formula & space group & system & theory & calculated band gap [eV] & expt. \\
\hline
Fr2MoAuI6 & Fm-3m & - & B1WC & 0.87 & - \\
Mg4AuSn & I422 & - & AM05+SOC & 0.00 & - \\
Cs3AuCl2 & I4/mmm & - & r2SCAN & 2.98 & - \\
RuAgZnSn & F-43m & on the lattice of RuRhZnSn & HSE06 & 0.00 & - \\
zinc-blende ZnSe & F-43m & - & HSE06 & 2.43 & band gap 2.7 eV (p-type) \\
8H-SiC & P63mc & at 6 GPa & HISS & 3.18 & SiC (8H, P63mc) at ambient pressure: band gap 2.86 eV (indirect, exciton gap) \\
Pd4Cu & Fmmm & - & HSE06 & 0.00 & - \\
Zr2PbGeS6Se2 & Cm & +1% biaxial strain in the (100) plane, other dimensions held & HSE06+D3(BJ) & 1.16 & - \\